First-principles data

Crystal & Case & Functional & Remark & min(a$_{pc}$, b$_{pc}$, c$_{pc}$) [Å] & Intermediate pseudocubic lattice parameter [Å] & Longest pseudocubic lattice parameter [Å] \\
\hline
HfO$_2$:Al,F (P21/c monoclinic) with 12.5% cation-site Al and 6.25% anion-site F & σ = 0, single SQS configuration, Hf$_{28}$Al$_4$O$_{60}$F$_4$ & r2SCAN+rVV10 & not checked against measurements & 5.062 & 5.088 & 5.312 \\
Gd-doped tetragonal (P42/nmc) Hf$_{0.5}$Zr$_{0.5}$O$_2$ with Gd on 6.25% of cation sites and compensating vacancies on 1.56% of O sites & coherent with the (001) plane of the polar phase at -1% biaxial strain, in its own most stable orientation, one SQS supercell (Hf$_{15}$Zr$_{15}$Gd$_2$O$_{63}$) & GGA-PBEsol & not checked against measurements; the tetragonal cell is distorted, and is tetragonal only on average & 5.002 & 5.181 & 5.207 \\
monoclinic P21/c phase of ZrO$_2$ with 3.12% of the O atoms removed for charge compensation and 6.25% of the cations replaced by Sr, layer by layer, in adjacent cation planes normal to the b axis of the ferroelectric phase & relaxed lattice, Zr$_{30}$Sr$_2$O$_{62}$ simulation cell & LDA & not checked against measurements & 5.086 & 5.210 & 5.256 \\
Si:HfO$_2$, tetragonal P42/nmc, 6.25% cation-site substitution, dopants ordered into adjacent cation planes in turn perpendicular to the polar-phase c axis & relaxed lattice, Hf$_{30}$Si$_2$O$_{64}$ simulation cell & r²SCAN & not checked against measurements; the tetragonal cell is distorted, and is tetragonal only on average & 5.031 & 5.057 & 5.214 \\
Al-doped tetragonal (P42/nmc) Hf$_{0.5}$Zr$_{0.5}$O$_2$ with Al on 6.25% of cation sites and compensating vacancies on 1.56% of O sites & σ = 0, single SQS configuration, Hf$_{15}$Zr$_{15}$Al$_2$O$_{63}$ & r²SCAN & not checked against measurements; the tetragonal cell is distorted, and is tetragonal only on average; the atoms moved further after the cell was relaxed, which leaves some stress & 5.060 & 5.065 & 5.207 \\
antipolar orthorhombic (Pbca) Hf0.5Zr0.5O2 with La on 12.5% of the cation sites and Nb on 12.5% of the cation sites & stress-free, one quasi-random Hf12Zr12La4Nb4O64 cell & r²SCAN & not checked against measurements & 5.093 & 5.151 & 5.292 \\
antipolar orthorhombic (Pbca) ZrO2 with C on 6.25% of the cation sites & stress-free, one quasi-random Zr30C2O64 cell & r²SCAN & not checked against measurements & 5.063 & 5.105 & 5.259 \\
vacancy-compensated La-doped HfO$_2$ (monoclinic, P21/c) with 6.25% La on cation sites and 1.56% vacancies on O sites & coherent with the (001) plane of the polar phase at -2% biaxial strain, in its own most stable orientation, one SQS supercell (Hf$_{30}$La$_2$O$_{63}$) & GGA-PBEsol & not checked against measurements & 4.943 & 5.154 & 5.359 \\
tetragonal (P42/nmc) ZrO2 with Ge on 6.25% of the cation sites & clamped to the polar phase's (111) plane at +1% biaxial strain, in its own lowest orientation, one quasi-random Zr30Ge2O64 cell & r²SCAN & not checked against measurements & 5.086 & 5.108 & 5.253 \\
Mg/W co-doped tetragonal Hf$_{0.5}$Zr$_{0.5}$O$_2$ (P42/nmc) with 3.12% Mg and 3.12% W on the cation sites & σ = 0, single SQS configuration, Hf$_{15}$Zr$_{15}$MgWO$_{64}$ & LDA & not checked against measurements & 5.014 & 5.017 & 5.112 \\
Mg-doped tetragonal (P42/nmc) HfO$_2$ with Mg on 6.25% of cation sites and compensating vacancies on 3.12% of O sites & coherent with the (111) plane of the polar phase at 0% biaxial strain, in its own most stable orientation, one SQS supercell (Hf$_{30}$Mg$_2$O$_{62}$) & r²SCAN & not checked against measurements; the tetragonal cell is distorted, and is tetragonal only on average & 5.058 & 5.083 & 5.141 \\
tetragonal (P42/nmc) Hf0.5Zr0.5O2 with Al on 12.5% of the cation sites, Si on 6.25% of the cation sites and compensating vacancies on 3.12% of the O sites & stress-free, one quasi-random Hf13Zr13Al4Si2O62 cell & GGA-PBEsol & not checked against measurements; the tetragonal cell is distorted, and is tetragonal only on average & 4.998 & 5.040 & 5.186 \\
monoclinic (P21/c) HfO2 with Ce on 6.25% of the cation sites & clamped to the polar phase's (111) plane at +3% biaxial strain, in its own lowest orientation, one quasi-random Hf30Ce2O64 cell & r2SCAN+rVV10 & not checked against measurements & 4.989 & 5.148 & 5.344 \\
P42/nmc ZrO$_2$ containing 3.12 cation% Sn and non-compensating O vacancies on 1.56% of the O sublattice & σ = 0, single SQS configuration, Zr$_{31}$SnO$_{63}$ & HSE06 & not checked against measurements & 5.078 & 5.078 & 5.210 \\
vacancy-compensated Ba-doped Hf$_{0.5}$Zr$_{0.5}$O$_2$ (monoclinic, P21/c) with 3.12% Ba on cation sites and 1.56% vacancies on O sites & coherent with the (001) plane of the polar phase at 0% biaxial strain, in its own most stable orientation, one SQS supercell (Zr$_{16}$Hf$_{15}$BaO$_{63}$) & r2SCAN+rVV10 & not checked against measurements & 5.043 & 5.272 & 5.272 \\
monoclinic (P21/c) ZrO2 with Sr on 3.12% of the cation sites and Mo on 3.12% of the cation sites & stress-free, one quasi-random Zr30SrMoO64 cell & r²SCAN & not checked against measurements & 5.164 & 5.239 & 5.331 \\